DFT results

Compound, Symmetry, System, Theory, Occupied surface-state level above the bulk VBM [eV], Isotropic surface stress f (tensile positive) [N/m]
Y3BiO3 (001) surface, #12, terminated by Y over O, DFT (r2SCAN), 0.23, -0.2